Simulation summary

## Au2MoO4 [P42/mcm]
DFT-r2SCAN results
volumetric mass density: 8.16 g cm⁻³
signed distance to the hull of all other phases (positive above): 134 meV per atom
cohesive energy: 4.49 eV/atom

## BaV15F48 [P-1]
r2SCAN+U results
shear elastic modulus: 32 GPa
E-modulus: 70 GPa

## NiBi [Cmcm]
DFT-PBEsol results
magnetization M: 0.0 μB per atom

## GaCl₂F [Immm]
DFT-r2SCAN results
volumetric mass density: 3.30 g cm⁻³
signed distance to the hull of all other phases (positive above): 33 meV per atom
cohesive energy: 3.39 eV/atom

## CaCdFeAlO5 [P212121]
DFT-r2SCAN results
OER overpotential: 0.48 V
free energy change from *OH to *O: 1.71 eV
free energy of adsorption ΔG_ads of OH: 0.09 eV
distance of the descriptor ΔG(*O) − ΔG(*OH) from 1.6 eV: 0.11 eV

## SnInCdNi₉N₃ [P3m1]
DFT-r2SCAN results
average volume per atom: 11 A^3/atom

## Lu₄Rb₃CsO₈ [R3̄m]
DFT-r2SCAN results
shear elastic modulus: 55 GPa
E-modulus: 139 GPa

## Ba2TeS [R-3m]
r2SCAN+rVV10 results
volumetric mass density: 4.80 g cm⁻³
signed distance to the hull of all other phases (positive above): 31 meV per atom
cohesive energy: 4.76 eV/atom